Computed values

Formula & Case & Theory & Remark & Result \\
\hline
w-AlN & Li$_\text{Al}$-Si$_\text{Al}$ associate, charge -1, C1 symmetry, local vibrational mode: the only one, mainly a stretch of N-Si & DFT (r2SCAN) & may lie within the host's longitudinal optical band & fraction of the mode's kinetic energy on one N atom 1.71 Å from the defect Si atom 0.60; KE(defect Si)/KE(mode) 0.20 \\
amorphous oxide of In and Zn in the atomic ratio 1:5 & O atom (bonded to 2 In and 2 Zn; 3.57 Å from the defect) at an O vacancy (charge 0; the missing O was bonded to 1 In and 3 Zn; nearest metals In at 2.1 Å, Zn at 2.2 Å, Zn at 2.5 Å, Zn at 2.7 Å and Zn at 3.1 Å) & HSE06 on r2SCAN geometries & such values missed their lab check; a learned potential made the glass; it may ionize in a larger cell & ¹⁷O NMR quadrupolar coupling parameter C_Q 2.63 MHz \\